Calculated properties

At the PBE level, Ca2LaTaO6 [I4/m] shows a calculated lowest direct bandgap of 3.605 eV. According to revTPSS, tetragonal lead titanate ((001)-plane biaxial strain: -0.8%) has a calculated lowest direct bandgap of 1.921 eV.